formula; symmetry; functional; average volume per atom [Å^3/atom]
rhombohedral PbRbCl3; R-3c, no. 167; r2SCAN+SOC; 34.2